Computed values

formula	space group	system	theory	result
MoWS2Se2	P3m1	Cl atom occupying a Se lattice site (site 1 of 4), 25% Cl	PBE+D3(BJ)	length of lattice vector a 3.185 Å; unit-cell edge length c 25.11 Å; average nearest-neighbor distance at the 3-coordinate dopant site 2.581 Å; volume change per atom -0.794 %
wurtzite SiGe	-	-	DFT-LDA	length of lattice vector a 3.875 Å; unit-cell edge length c 6.403 Å